Calculated properties

Compound & Symmetry & System & Functional & Longest Sb–X distance (X = first-shell neighbor) [Å] & out-of-plane strain ε⊥ for the (001) orientation [%] \\
\hline
BaSb6Zr & C2/m, monoclinic & biaxially strained by +2.4% in the (001) plane & PBE & 3.072 & -2.632 \\